Simulation summary

Co3PtNi2, (100) surface slab, ca. 11 Å thick, in the ordered crystal's own setting, outermost Ni sites occupied by Cu by HSE -> net magnetic moment 1.24 μB per atom
TaNb2Co9, (0001) film, about 12 Å thick (on the ordered crystal's own axes) by optB86b-vdW -> net magnetic moment 0.45 μB per atom